Compound & Space group & System & Method & Remark & Energy of substitution [eV] \\
\hline
NiCr2O4 & I41/amd & Li substituting for Ni, 1 in 4 & DFT (r2SCAN) & doubtful: it includes the strain energy of another functional's geometry & -3.7 \\
Sr3MnN3 & Cmcm & Cd at the Mn position, 1 out of 4 & DFT (r2SCAN) & - & 2.7 \\
Zr3C2Sn & P6_3/mmc & Hf at the Zr position (3-fold site), 1 out of 18 & r2SCAN+SOC & - & 0.1 \\
Ag2ZnSnTe4 & I-42m & Cd at the Zn position, 1 out of 4 & DFT (r2SCAN) & - & 0.0 \\
Li2InGaS4 & I-4 & Sn at the In position, 1 out of 4 & DFT-PBEsol & doubtful & 1.3 \\
Hf2Ge & P-62m & Ti substituting for Hf (11-fold site), 1 in 18 & r2SCAN+SOC & doubtful: it includes the strain energy of another functional's geometry & 0.4 \\
NbRuNiAl & I-4m2 & Co at the Ru position, 1 out of 8 & DFT-PBEsol & - & 0.3 \\
wurtz-stannite Cu2HgSiS4 & - & Nb at the Si position, 1 out of 4 & DFT (r2SCAN) & - & -0.1 \\
SrMg2SnSi & I4mm & Ge at the Sn position, 1 out of 5 & MACE-MPA-0 (machine-learned potential) & - & -0.1 \\
Fe4CoPt3 & C2/m & Cu substituting for Pt (next to 4 Co and 8 Fe), 1 in 12 & DFT (r2SCAN) & doubtful: the cells may differ in a second way, such as a distortion that only some of them made, so their differences needn't come from the stated change & 0.8 \\
MgAl2Se4 & I-42m & P substituting for Se, 1 in 20 & MS1 & doubtful: it includes the strain energy of another functional's geometry & 1.8 \\
L12 NbRu3 & - & vanadium at the Nb position, 1 out of 8 & DFT (r2SCAN) & - & 0.3 \\
Ba6PtSb2 & P31m & Pb at the Sb position, 1 out of 6 & MS-PBEl & doubtful: it includes the strain energy of another functional's geometry & 0.9 \\
L12 Cu3Zn & - & Au at the Cu position, 1 out of 24 & DFT-PBEsol & - & -0.1 \\
L12 Pd3Sn & Pm-3m & Sb substituting for Pd, 1 in 24 & r2SCAN+rVV10 & - & 1.5 \\
CdHg4Zn2Te7 & Imm2 & Se at the Te position (site 3 of 7), 1 out of 14 & PET-OMat-S (machine-learned potential) & - & -0.2 \\